Crystal & Space group & Method & Shortest Cu–O distance [angstrom] & Shortest Tm–O distance [angstrom] & Shortest Ba–O distance [angstrom] \\
\hline
BaTm2CuO5 & Pnma, no. 62 & r2SCAN & 1.97 & 2.23 & 2.61 \\